Calculated properties

SCAN+rVV10 predicts that tetragonal Eu1 Ge3 Ni1 (I4mm, no. 107) has a mean atomic volume of 18 Å³ per atom.